DFT results

Compound, Space group, Case, Functional, Remark, Initial-state contribution to the Ti 2p core-level shift relative to substitutional Ti on the Mo site in charge state -2 [eV]
2H-moly disulfide, P63/mmc, "titanium substitutional on molybdenum (Ti_Mo), 2H polytype, at the measured lattice, charge 0, atom: Ti with 6 S at 2.40 to 2.41 Å, part of the defect", r2SCAN ΔSCF, "such values missed their lab check, which had only other elements", 0.93